Computed values

Formula & Space group & System & Functional & Remark & Result & experimental value \\
\hline
ferroelectric lithium niobate & - & uniaxially strained by +1% along [1$\bar{1}$00] & DFT (PBE) & doubtful & hole effective mass (harmonic mean over directions) 2.090 m0 & - \\
Ga$_3$Al$_2$As$_4$P & R3m & - & DFT (PBE) & - & hole effective mass (harmonic mean over directions) 0.143 m0; VRH shear modulus G 42.02 GPa; E$_{VRH}$ 104.0 GPa; c$_{11}$ 129.3 GPa; c$_{12}$ 38.44 GPa & - \\
GeTiO$_4$ & P312 & +1% biaxial (0001) strain at constant perpendicular cell length & AM05 & doubtful & hole effective mass (harmonic mean over directions) 2.386 m0 & - \\
Ba$_4$Y$_2$ScInSe$_{10}$ & Cm & - & DFT-LDA & - & hole effective mass (harmonic mean over directions) 0.441 m0 & - \\
GeSi5 & P2/m & at 1 GPa & DFT (PBEsol) & - & hole effective mass (harmonic mean over directions) 0.204 m0 & - \\
ScInAl$_2$N$_4$ & P2/m & - & DFT (PBEsol) & doubtful & hole effective mass (harmonic mean over directions) 0.540 m0 & - \\
SnSi$_7$C$_8$ & Cm & uniaxially strained by -3% along [001] & GFN1-xTB (tight binding) & - & hole effective mass (harmonic mean over directions) 1.262 m0 & - \\
silicon & C2/m & +3.6% uniaxial deformation along [100], cell otherwise fixed & optB88-vdW & - & hole effective mass (harmonic mean over directions) 0.256 m0 & unstrained Si (Fd-3m): hole mass 0.49 m_e (300 K) \\